Computed values

Within PBE+D3(BJ), a 2D form of BiSbTe3 in R3m (3 monolayers) is found to have a calculated Eg (direct) of 0.341 eV. A sheet of MoSeS in C2/m (1 layer) was studied in HSE06@PBE, where its calculated Eg (direct) equals 2.135 eV.